First-principles data

Within ωB97M-V//ωB97X-D3(BJ), gaseous C2F3 (name: trifluorovinyl radical) (remark: not checked against measurements) is found to have a vertical ionization energy of 10.40 eV, a vertical electron affinity of 1.63 eV and an anion vertical detachment energy of 3.10 eV.
H2O adsorbed at the (011) face of PtSi with Si termination (axis convention b < a < c) was studied in RPBE//rev-vdW-DF2 (remark: the same calculation in rev-vdW-DF2 missed its lab check), where its adsorption energy (negative if bound) equals -0.16 eV.
Within PBE0-D3(BJ)//ωB97X-D3(BJ), the gas-phase dissociative electron attachment e⁻ + MoSCl4 → MoSCl3⁻ + Cl (remark: not checked against measurements) is found to have a thermochemical threshold energy at 0 K of -0.93 eV.
The Cu–Si complex (Cu_i–Si_Hf) in monoclinic HfO2 (space group P21/c, No. 14) (charge -1, C1 symmetry, local vibrational mode: the 2nd highest of 2, mainly a stretch of O-Si) was studied in r²SCAN (remark: may lie within the host's longitudinal optical band), where its share of the mode's kinetic energy (on an O 1.68 Å from the defect's Si, the higher in share of 2 such) equals 0.55, its share of the mode's kinetic energy (on the defect's Si) equals 0.18, its share of the mode's kinetic energy (on a nearby O) equals 0.09 and its share of the mode's kinetic energy (on an O 1.68 Å from the defect's Si, the lower in share of 2 such) equals 0.03.
vacant O site near the boundary between non-crystalline HfO2 and non-crystalline In2O3 (6.5 Å into the amorphous In2O3 from interface 1, total charge 0, reaction: the O vacancy + H2 → 2 H on its cations) was studied in HSE (remark: one path at one site in one model; an end point may not be fully relaxed; the path dips below its end; not checked against measurements), where its energy of the final state relative to the neutral site alone and H2 in the gas equals 0.51 eV.
Within r²SCAN, Ce-substituted HfO2 (monoclinic, P21/c) with a Ce cation fraction of 6.25% (no applied stress, one SQS realization with cell contents Hf30Ce2O64) (remark: not checked against measurements) is found to have an energy relative to the polar Pca21 phase of -45.6 meV per formula unit.
Within PBE0-D3(BJ)//ωB97X-D3(BJ), gaseous Mo(C4H6)(CO)4 (name: (butadiene)tetracarbonylmolybdenum) (remark: not checked against measurements) is found to have a vertical ionization energy of 7.70 eV, an adiabatic ionization energy of 7.48 eV, a vertical electron affinity of 0.59 eV, an adiabatic electron affinity (the anion is rearranged) of 1.05 eV and an anion vertical detachment energy (the anion is rearranged) of 1.99 eV.
CF on the bare p(2×2)-reconstructed Si(100) surface with buckled dimers (not dissociated, surface concentration 0.85E14 cm-2) was studied in ωB97M-V//r2SCAN+rVV10 (remark: the same calculation in r2SCAN+rVV10 missed its lab check; at best metastable, as a reacted form is lower in r2SCAN+rVV10), where its adsorption energy (negative if bound) equals -3.18 eV.
Within GGA-PBEsol, polar orthorhombic (Pca21) Hf0.5Zr0.5O2 with Sc on 12.5% of the cation sites and Ta on 12.5% of the cation sites (stress-free, one quasi-random Hf12Zr12Sc4Ta4O64 cell) (remark: not checked against measurements) is found to have a Hill bulk modulus of 204 GPa and a Hill shear modulus of 106 GPa.
Within transition-state theory on rev-vdW-DF2//r2SCAN+rVV10, the reaction MoCl5 → MoCl4* + Cl* at a full inhibitor layer of pivalic acid (bound by tBuCOOH → C5H9O2* + ½ H2; 3.9 per nm²), less one molecule per cell, on bare TiN(100) (1.78 nm² cell, gas at 10 Pa) (remark: not checked against measurements; each molecule is taken to wait as the bound ion; the adsorbed precursor is ionized, so this holds only at about one per cell; with estimated vibrations) is found to have a Arrhenius activation energy of the reaction from the adsorbed state (400 °C) of 0.70 eV, a log10 of the rate constant of the reaction from the adsorbed state in s⁻¹ (400 °C) of 5.5 and a log10 of the forward rate per site in s⁻¹, ignoring the reverse reaction (400 °C) of 1.4.
Within HSE, S on N's site in free-standing monolayer h-BN (remark: the conduction band edge is a weakly bound state; such values missed their lab check) is found to have a transition level below conduction band (+1/0) of 2.39 eV and a transition level below conduction band (0/-1) of 0.88 eV.
Within r2SCAN-D4//ωB97X-D3(BJ), the gas-phase electron-impact dissociative ionization e + TeHBr → TeBr⁺ + H + 2e (remark: not checked against measurements) is found to have a thermochemical threshold energy at 0 K of 11.08 eV.
Within r²SCAN, ZrB2 (space group P6/mmm, No. 191) (AlB2-type crystal, [1-100] shear loading on (0001), cell otherwise free to relax) is found to have a true shear stress (at 1.4% shear strain) of 3.59 GPa, a true shear stress (at 3.5% shear strain) of 8.91 GPa, a true shear stress (at 7% shear strain) of 17.4 GPa, a true shear stress (at 10.5% shear strain) of 25.0 GPa, a true shear stress (at 14% shear strain) of 31.4 GPa and a true shear stress (at 17.5% shear strain) of 36.4 GPa.
Within LDA, wurtzite AlN with Y on 16.7% of the cation sites, with the dopants filling whole columns along c (stress-free, Al40Y8N48 cell, single domain) (remark: not checked against measurements) is found to have an elastic constant C11 of 316 GPa, an elastic constant C12 of 150 GPa, an elastic constant C13 of 117 GPa, an elastic constant C33 of 309 GPa and an elastic constant C44 of 96 GPa.
Within ωB97X-D3(BJ), gaseous Hf(MeCp)2Me(OMe)⁻ (doublet, anion of: methoxo(methyl)bis(methylcyclopentadienyl)hafnium) (remark: more diffuse functions might bind the anion more; the ion is at best metastable) is found to have a Hirshfeld charge on the Hf atom of 0.48 e, a Hirshfeld charge on each methylcyclopentadienyl ligand of -0.39 e, a Hirshfeld charge on the methyl ligand of -0.35 e, a Hirshfeld charge on the methoxo ligand of -0.36 e, a Hirshfeld spin population on the Hf atom of 0.46 and a lowest Hirshfeld spin population on one methylcyclopentadienyl ligand of 0.22.
Within HSE06 on r2SCAN geometries, an O atom (neighbours Ga at 1.82 Å (which has 4 O), In at 2.13 Å (5 O), In at 2.17 Å (6 O); 2.49 Å from the defect) at interstitial H (charge -1; as H on metal; nearest metals Ga at 1.7 Å, In at 1.9 Å, Zn at 2.2 Å, Ga at 3.0 Å and In at 3.4 Å) in a-In–Ga–Zn–O with cation ratio In:Ga:Zn = 3:1:2 (remark: such values missed their lab check; a learned potential made the glass; the structure isn't a minimum in HSE06; usually not the lowest form at this charge; the sign means little, as η is near 1) is found to have a quadrupole coupling C_Q of ¹⁷O of 4.43 MHz and a field-gradient asymmetry η of 0.98.